Within DFT-HSE06, Ag₅PTe₆ (C2/m, No. 12) is found to have a calculated band gap with spin-orbit coupling of 0.00 eV. Within DFT-r2SCAN, Au₄Mg₄Ba (P4₂/nmc, No. 137) is found to have a calculated band gap with spin-orbit coupling of 0.00 eV.